Simulation summary

1. amorphous In-Ga-Zn-O (In:Ga:Zn = 2:1:3), In atom (bonded to 7 O; to 6 O without the defect; 3.88 Å from the defect) at an O vacancy (charge +2; the missing O was bonded to 3 In and 1 Zn; nearest metals In at 2.1 Å, In at 2.4 Å, In at 2.7 Å, Zn at 2.8 Å and Zn at 3.4 Å): DFT-r2SCAN (remark: such values missed their lab check, which had only other elements; a learned potential made the glass; includes a lasting rearrangement of the glass) nuclear quadrupole interaction constant C_Q(¹¹⁵In) -181 MHz, EFG asymmetry parameter η 0.89
2. Ge(111), with one H on each top Ge atom, ordered monolayer of the alkene C6H12 (Ge-H* + R-CH=CH2 → Ge-CH2CH2R*, R = butyl), 4.81 molecules per nm², 2 per cell: optB88-vdW on rev-vdW-DF2 geometries (remark: this kind of calculation missed its lab check; such changes were mostly too negative) ΔWF upon coating (vacuum-level offset, band bending not included) -0.88 eV
3. HfSiO4 (space group I41/amd), Mn on Hf's site, charge -1, spin 2, about C2v symmetry, nucleus: Si with 4 O at 1.61 to 1.63 Å, 2.85 Å from the atom with the most spin: DD-PBE0 on HSE06 geometries (remark: the isotropic part lacks core polarization) ²⁹Si isotropic hyperfine coupling constant 0.32 MHz, silicon-29 dipolar hyperfine coupling constant (A∥ − A_iso)/2 -0.62 MHz
4. cubic Mo (space group Im-3m), kink in the [-111]-directed step bounding the (211) terrace, unreconstructed, from vicinal (15 5 8), kink spacing 8.1 Å, terrace width 10.6 Å, averaged over Mo atoms with coordination number 12 (cutoff 3.25 Å): DFT-PBEsol outward relaxation perpendicular to the vicinal surface relative to the bulk-terminated position 0.03 Å, mean bond strain with respect to the bulk crystal -0.7 %, occupied d-band center relative to the Fermi level -2.54 eV
5. interstitial H atom near the interface of In0.5Ga0.5As strained in-plane to InP(001), 8.9 Å into In0.5Ga0.5As from interface 1, charge +1 configuration bonded to 1 As, charge -1 configuration bonded to 1 Ga: TASK (remark: one site in one model; one charge is only metastable; the same calculation in HSE06 missed its lab check) defect transition level (+1/0) above E_V of In0.5Ga0.5As 1.06 eV
6. c-Si, substitutional bismuth next to substitutional tellurium, total magnetization (μB): 0 for q = +1, 1 for q = 0: DFT-HSE06 (remark: it has rearranged away from the named sites; depends on the cell's size; such barriers missed their lab check, and real ones can be far lower) Marcus barrier for conduction-band electron capture by the +1 charge state 0.02 eV
7. cubic Ir (space group Fm-3m), argon atoms randomly occupying iridium lattice sites, N_defects/N_sites = 2.9/100: DFT-PBEsol atomic RMSD from ideal lattice sites 0.05 Å, maximum principal strain across cells, referenced to the volume-matched perfect crystal, with an uncertainty of up to 2 percentage points 0.1 %
8. a-Ga-Zn-O (cation ratio Ga:Zn = 5:1), Zn atom (bonded to 5 O; to 4 O without the defect; 2.45 Å from the defect) at interstitial H (charge -1; as a hydroxyl; nearest metals Zn at 2.5 Å, Ga at 2.5 Å, Ga at 2.5 Å, Ga at 2.6 Å and Ga at 2.8 Å): HSE06 on r2SCAN geometries (remark: such values missed their lab check; a learned potential made the glass; metals trap two of the electrons; includes a lasting rearrangement of the glass) C_Q(⁶⁷Zn) -19.3 MHz